Computed values

Calculations on Y adatom on a freestanding 2H-MoS2 monolayer with r2SCAN+rVV10 (remark: such values missed their lab check) yield a charge-state transition level (+1/+2) referenced to the VBM of 0.23 eV, a charge-state transition level (+1/+2) under the CBM of 1.54 eV and a (+2/+1) charge transition level relative to the vacuum level of -5.93 eV.
With rev-vdW-DF2//r2SCAN+rVV10, we obtain for an inhibitor layer of butylsilane (bound by SiH3(nBu) + H* → SiC4H11* + H2) on OH-terminated amorphous Al2O3 (7.2 OH nm⁻²) (1.11 nm² cell) (remark: r2SCAN+rVV10 missed its lab check on layers' densities and losses; one patch of a glass that a learned potential made; sensitive to the site; the slab has a lower form) an incremental reaction energy per molecule from 0 to 0.9 molecules per nm² of -1.42 eV, an incremental reaction energy per molecule from 0.9 to 1.8 molecules per nm² of -1.49 eV, an incremental reaction energy per molecule from 1.8 to 2.7 molecules per nm² of -1.12 eV and an incremental reaction energy per molecule from 2.7 to 3.6 molecules per nm² of -1.11 eV.
Calculations on a Fe interstitial in zinc-blende boron phosphide with HSE06 hybrid DFT (remark: a lower state may be missing; this method missed its lab check) yield a highest stable defect charge state of 1 e and a lowest stable charge state of 0.00 e.
Calculations on La3Se4 (I-43d) (r2SCAN structure) with r2SCAN + Boltzmann transport with a constant relaxation time (remark: this method missed its lab check on Hall coefficients for a constant mean free path; without dispersion, so weakly bound layers or chains may lie too far apart) yield a weak-field ordinary Hall coefficient at 295 K of -12.6 ×10⁻¹⁰ m³/C.
With HSE06 + Boltzmann transport with a constant mean free path, we obtain for LaPdSb2 (P4/nmm) (r2SCAN structure) (remark: the same calculation in r2SCAN missed its lab check; without dispersion, so weakly bound layers or chains may lie too far apart; the mean Hall coefficient's sign depends on the scattering that is assumed; so anisotropic that a polycrystal's value can lie far from the mean) an ordinary RH at 295 K (H ∥ a, low-field limit, negative if electron-like) of 4.26 ×10⁻¹⁰ m³/C, a normal Hall coefficient at 295 K in a weak magnetic field parallel to c (negative for n-type conduction) of 3.98 ×10⁻¹⁰ m³/C and a direction-averaged ordinary low-field Hall coefficient RH at 295 K (negative for electrons) of 4.17 ×10⁻¹⁰ m³/C.
With harmonic transition-state theory on r2SCAN+rVV10//rev-vdW-DF2, we obtain for the surface step NbCl2* + H* ⟶ NbCl* + HCl* on NbSi2(10-12) terminated by Si (remark: the same calculation in rev-vdW-DF2 missed its lab check on barriers; the surface itself rearranges) a log10(kf/s⁻¹) at 200 °C, per site at unit coverages of -3.0, a log10(kf/s⁻¹) at 300 °C, per site at unit coverages of 0.1 and a log10(kf/s⁻¹) at 400 °C, per site at unit coverages of 2.2.
With r2SCAN meta-GGA, we obtain for a H interstitial adjacent to antisite C on the Si sublattice in 4H-silicon carbide (4H polytype, charge +1, Cs symmetry, local vibrational mode: the 4th highest of 6, in a phonon gap) a fraction of the mode's kinetic energy on a C atom 1.09 Å from the defect's H atom of 0.32, a fraction of the mode's kinetic energy on one C atom 1.53 Å from the defect C (larger fraction of 2 such atoms) of 0.11, a fraction of the mode's kinetic energy on one C atom 1.54 Å from the defect C atom of 0.08, a proportion of the vibrational mode's kinetic energy localised on the carbon of the defect of 0.07, a fraction of the mode's kinetic energy on a nearby Si atom of 0.07 and a proportion of the vibrational mode's kinetic energy localised on the hydrogen of the defect of 0.04.
Calculations on one Ar atom in Al2SiO5 in the amorphous state (at one cell's bottleneck, in a ring of 4 Al, 2 Si and 6 O atoms, centred 1.58 Å from the nearest atom of the undisturbed glass, closest contact Ar to O 2.51 Å, at the transition state) with r2SCAN+rVV10 (remark: a learned potential made the glass; bonds of the glass change) yield an Ar Bader charge of -0.06 e, a maximum displacement magnitude among the glass matrix atoms of 0.99 Å and a glass strain energy of 1.85 eV.
Calculations on the reaction Hf-O + H2 → Hf-H + H-O of one molecule with one Hf-O bond in HfO2 in the amorphous state (at one 2 Å bond picked as typical, with the attacked Hf bonded to 5 O, and the leaving O to 4 Hf at angles of 102°, 108° and 123° to the bond) with r2SCAN+rVV10 (remark: barely checked against measurements; a learned potential made the glass; other bonds change too; probably about 0.2 eV too low, to judge by coupled cluster on molecules; the search is unsure in glasses with a metal; includes the molecule's move from another atom, where it may react more easily; the attacked bond doesn't fully break; a higher saddle may lie on the way) yield a ΔE‡ relative to the molecule's lowest minimum beside the bond of 0.73 eV.
With r2SCAN+rVV10 on rescaled r2SCAN geometries, we obtain for the V_Al–N complex in titanium aluminide (TiAl) (P4/mmm) (N next to 1 Al and 4 Ti) (remark: not checked against measurements; run without spin, though r2SCAN would give the crystal moments) a binding energy of interstitial nitrogen to the vacancy excluding ZPE (positive for attraction) of 0.79 eV and a trapping energy of interstitial nitrogen at the vacancy (positive if trapping is favourable, including r2SCAN zero-point energy) of 0.78 eV.
Calculations on interstitial Al in W2N (I41/amd) with r2SCAN meta-GGA (remark: not checked against measurements; the host's order may not be its lowest; the ideal crystal is unstable in this method; a lower, wholly distorted structure isn't counted; it pushes an atom of N off its site) yield a solution energy of Al relative to bulk Al of 6.34 eV.
With HSE06 on r2SCAN geometries, we obtain for an O atom (bonded to 1 Ga and 2 Zn; 2.97 Å from the defect) at an O vacancy (charge 0; the missing O was bonded to 2 Ga and 1 Zn; nearest metals Zn at 1.6 Å, Ga at 1.8 Å, Ga at 1.8 Å, Zn at 3.2 Å and In at 3.4 Å) in a-InGaZnO4 (cooling rate 270 K/ps) (remark: such values missed their lab check; a learned potential made the glass) an oxygen-17 quadrupolar coupling C_Q of 5.41 MHz.
Calculations on substitutional Co on the Al site at the Σ5(310)[001] symmetric tilt grain boundary of CsCl-type RuAl (1.18 solute atoms per nm²) with r2SCAN meta-GGA yield a minimum Co-Al distance of 2.44 Å, a minimum Co-Ru distance of 2.52 Å, a QTAIM (Bader) atomic charge of the Co solute of -0.03 e, a Δδn (normal expansion, relative to clean GB) of -0.03 Å and a Co solute magnetic moment of 2.03 μB.
Calculations on Ta(CH3NCH2)(N(CH3)2)4 adsorbed on Al-terminated Al3Ta(110) with rev-vdW-DF2 yield a shortest interfacial N–Al bond, adsorbate N to surface Al of 2.02 Å, a d(Ta–C) in the adsorbate of 2.13 Å, a longest Ta-N bond length in the adsorbate of 2.40 Å and a longest C-N bond length in the adsorbate of 1.48 Å.
Calculations on NH3 adsorbed on amorphous Si3N4 with 4.3 NH2 and 4.3 NH per nm² (coverage 0.86 per nm², intact) with r2SCAN+rVV10 (remark: one small patch, and a learned potential made the glass; the surface is metastable, as it has a lower form) yield a net Bader charge of the adsorbate of 0.00 e and a vacuum level shift upon adsorption of -0.35 eV.
With BEEF-vdW on rescaled rev-vdW-DF2 geometries, we obtain for P at a subsurface interstitial site of Al(111) (2.0 P atoms/nm², most stable site 2.15 to 4.3 Å deep) (remark: the same calculation in rev-vdW-DF2 missed its lab check on pure metals; a host atom moved far off its site; metastable, as a structure with a displaced host atom lies lower) an E_abs = E(host + P) − E(host) − [E(PH3, gas) − 3/2 E(H2, gas)] of 1.34 eV and an energy difference ΔE with respect to P at the surface adsorption site of 2.31 eV.
Calculations on B-Nb2O5 (C2/c) with optB88-vdW//rev-vdW-DF2 (remark: not checked against measurements; has imaginary modes) yield a Gibbs free energy of formation at 200 °C from solid Nb and O2 gas at 1 bar (harmonic approximation) of -2.575 eV/atom, a Gibbs free energy of formation at 300 °C from solid Nb and O2 gas at 1 bar (harmonic approximation) of -2.510 eV/atom and a Gibbs free energy of formation at 400 °C from solid Nb and O2 gas at 1 bar (harmonic approximation) of -2.445 eV/atom.
With HSE06-D3(BJ)//r2SCAN+rVV10, we obtain for the reaction N-H* + MoO2Cl2 → N-MoO2Cl* + HCl (first ligand exchange) on NH2- and H-covered AlN(10-10), each outermost Al bearing one NH2 and each outermost N one H (0.93 nm² cell) (remark: r2SCAN+rVV10 missed its lab check on barriers; a lower path may exist) a barrier height referenced to the adsorbed state of 0.66 eV, an ETS − E(separated reactants) of -1.16 eV, a ΔE‡_rev (adsorbed products) of 0.62 eV and an overall reaction barrier, maximum energy rise from any state to a subsequent state, including product desorption of 1.40 eV.
With ωB97X-D3(BJ), we obtain for gaseous AlClBr2⁻ (doublet, anion of: dibromochloroaluminium) a zero-point vibrational energy (ZPVE) of 0.091 eV.
With r2SCAN+rVV10//rev-vdW-DF2, we obtain for cyclo[C(CH(CH2)2)CCHC(CH3)(O)CCH]* on Ru(10-15) (remark: the same calculation in rev-vdW-DF2 missed its lab check) a formation energy relative to CH4(g), H2O(g) and H2(g) of 9.35 eV.
Calculations on the 54 In atoms in amorphous InGaO_x (In/Ga = 3/1) (defect-free, quenched sample 4) with r2SCAN with semicore states (remark: such values missed their lab check, which had only other elements; a learned potential made the glass) yield an overall mean magnitude of the ¹¹⁵In NMR quadrupolar coupling C_Q of 210 MHz, a ⟨abs(C_Q)⟩ of ¹¹⁵In over the 20 sites with 5 In–O bonds each of 255 MHz and a ⟨abs(C_Q)⟩ of ¹¹⁵In over the 33 sites with 6 In–O bonds each of 180 MHz.
With HSE06 on r2SCAN geometries, we obtain for an O atom (bonded to 4 In; 3.94 Å from the defect) at an O vacancy holding two H (charge 0; as two H on metals; the missing O was bonded to 2 In, 1 Ga and 1 Zn; nearest metals Zn at 1.9 Å, Ga at 2.1 Å, In at 2.5 Å, In at 3.1 Å and In at 3.6 Å) in amorphous In-Ga-Zn oxide (In:Ga:Zn = 3:2:1) (remark: such values missed their lab check; a learned potential made the glass) an oxygen-17 quadrupolar coupling C_Q of -2.37 MHz.
Calculations on Zr-doped Sr3Ti2O7 (Ruddlesden-Popper phase, 1 Ti replaced per 2 formula units) (stress-free, space group C2, the ideal Ruddlesden-Popper cell's axes a ≤ b, single domain at 0 K and fixed strain) with DFT-LDA (remark: the same calculation in r2SCAN+rVV10 missed its lab check; the cell is polar, so this may be a frozen ferroelectric's response; its symmetry isn't settled) yield an effective dielectric constant along the b axis over a ±1 MV/cm field range of 99.8, a b-axis polarization induced by an electric field of 1 MV/cm of 8.75 μC/cm2 and an ESD at 1 MV/cm along b of 3.86 J/cm³.
With PBE0-D3(BJ) on r2SCAN+rVV10 geometries, we obtain for the reaction Si-N + HF → Si-F + H-N of one molecule with one Si-N bond in Si4O5N2 in the amorphous state (at one 1.84 Å bond picked for a low product, with the attacked Si bonded to 3 O and 1 N, and the leaving N to 3 Si at angles of 110° and 142° to the bond) (remark: the same calculation in r2SCAN+rVV10 missed its lab check on reaction energies; a learned potential made the glass) a ΔEr with respect to the isolated gas molecule and the empty glass host (exothermic if < 0) of -2.84 eV.